HSE06 hybrid DFT run on ruthenium cobalt oxide (RuCoO3) (R-3) finished: total magnetic moment per atom = 0.20 μB/atom